Calculated properties

Experiment gives GeO2 (P3221) a band gap of 6.6 eV (hexagonal, quartz type). When alpha-quartz germanium(IV) oxide [P3₂21] is calculated with LDA, the calculated band gap is 3.47 eV.